Simulation summary

BiCaRh (P-62m), ion: Ca, by: vacancy
functional: the learned potential PET-MAD (on structures that the potential relaxed and DFT didn't)
Ca vacancy migration barrier from a machine-learned potential: 1.44 eV
activation energy for calcium migration in all three dimensions by the vacancy mechanism, from a machine-learned interatomic potential: 2.72 eV